First-principles data

* WPt3Cu2 [P4/mmm], (110) surface, 7.8 Å film: r²SCAN D(E) averaged from about 0.2 eV below to about 0.2 eV above EF 0.640 states/eV per atom
* Zr3TaC2N2 [R-3m], (11-20) surface, 8.0 Å film: HSE D(E) averaged from about 0.2 eV below to about 0.2 eV above EF 0.298 states/eV per atom
* Ni₃Cu₄ [#12], (100) facet, 10.8 Å film: r2SCAN+rVV10 D(E) averaged from about 0.2 eV below to about 0.2 eV above EF 0.744 states/eV per atom, DOS spin polarization near EF -50.34 %, maximum local spin moment 0.809 μ_B
* BaPt3As [Cmcm], (100) surface, 12.7 Å film: HSE12s D(E) averaged from about 0.2 eV below to about 0.2 eV above EF 0.236 states/eV per atom
* Y₂CuGa [#123]: HSE D(E) averaged from about 0.2 eV below to about 0.2 eV above EF 0.556 states/eV per atom, mean carrier speed at the Fermi energy 4.459 10⁵ m/s
* TiNiAl₂ [#156], (112̄0) facet, 9.8 Å film: HISS D(E) averaged from about 0.2 eV below to about 0.2 eV above EF 0.447 states/eV per atom
* ScNbC₂ [#194], (112̄0) facet, 8.0 Å film: vdW-DF3-opt2 D(E) averaged from about 0.2 eV below to about 0.2 eV above EF 0.524 states/eV per atom
* Li₂BaMg₂Si₂ [#166]: rMS-RPBEl D(E) averaged from about 0.2 eV below to about 0.2 eV above EF 0.080 states/eV per atom